Simulation summary

Compound	Space group	System	Functional	Remark	Electron affinity (EA) [eV]	experimental value
wurtzite AlAs (10-10) surface	P63mc	10.4 Å thick film	PBEsol+D3(BJ)	-	3.77	AlAs (F-43m): electron affinity = 3.5 eV (approximate value)
ZB GaAs (110) surface	-	6.0 Å thick film	PBEsol	-	4.86	electron affinity = 4.07 eV (single crystal, (110) face, photoelectric threshold minus gap)
SbAsI6	R3	two-dimensional structure, 1L	LDA	-	3.99	-
2H-SiC	P63mc	(11-20) surface, 4.6 Å film, hydrogen-capped	PBE+D3	-	1.85	-
Ge2SbInS5	P3m1	two-dimensional structure, 1L	LDA	doubtful	4.97	-
lacunar spinel V4GaS8 (001) surface	F-43m	4.9 Å thick film	PBEsol	-	5.06	-
SiH	P-3m1	two-dimensional structure, 1L	rev-vdW-DF2	-	3.09	-
InAl2Sb3 (11-20) surface	P3m1	4.5 Å thick film	AM05	-	3.45	-
Si2CGe (11-20) surface	P3m1	6.8 Å thick film	LDA	-	4.67	-
3R-MoS2	R3m	two-dimensional structure, number of layers: 2	r2SCAN	doubtful	4.27	MoS2 (P63/mmc): electron affinity = 4 eV
α-Ga2O3 (0001) surface	R-3c	9.0 Å thick film	HSE06@PBE	-	3.65	Ga2O3 (C2/m): electron affinity = 4 eV (approximate)
Mg2Fe2Cl2I5Br	-	two-dimensional structure	LAK	doubtful	4.75	-
Mo2S3Se	P21/m	sheet, 2 layers	LDA	-	4.70	-
MgGeO3	-	(100) slab, roughly 11 angstroms thick, using the ordered phase's crystallographic axes	PBE	-	4.56	-
alpha-KBH4 (110) surface	F-43m	9.4 Å thick film	PBE	-	1.23	-
GaAlS3 (010) surface	C2/m	7.2 Å thick film	PBEsol	-	4.28	-
Ag2ClBr (11-20) surface	R-3m	3.9 Å thick film	HSE06@PBE	-	4.06	-
La2Si3N4O3 (100) surface	P-421m	7.8 Å thick film	PBE	-	1.89	-
GeSiO4 (001) surface	P-421m	16.7 Å thick film	LDA	-	5.81	-
GaAlP2	R3m	(11-20) surface, 3.9 Å film	PBEsol	-	3.83	-
wurtzite AlP	P63mc	(11-20) surface, 3.9 Å film	PBEsol+D3(BJ)	-	3.83	-
Sc2AlN3 (100) surface	Cmc21	5.3 Å thick film	PBEsol	-	2.06	-
ZrSnSeS3	-	two-dimensional structure	HSE06	doubtful	6.20	-
BP	P63/mmc	two-dimensional structure, number of layers: 3	rev-vdW-DF2	-	5.14	-
Al2AsSb (11-20) surface	R3m	10.6 Å thick film	PBEsol	-	4.50	-
Hg2Zn3SeTe4 (010) surface	Imm2	8.7 Å thick film	LDA	-	4.27	-
SiP	-	sheet	LDA	-	4.22	-
wurtzite CdSe (11-20) surface	-	8.6 Å thick film	WC	-	4.28	CdSe (hexagonal, P63mc): electron affinity = 4.95 eV
chalcopyrite CuGaSe2 (110) surface	-	6.0 Å thick film	PBE+D3	-	4.48	CuGaSe2 (I-42d): electron affinity = 4 eV
KRbAu2 (110) surface	Fm-3m	5.8 Å thick film	PBE+D3	-	1.82	-
rhombohedral CsGeBr3 (11-20) surface	R3m	4.0 Å thick film	PBE+D3	-	2.79	-
Cd3HgTe4 (010) surface	Cm	4.6 Å thick film	LDA	-	3.42	-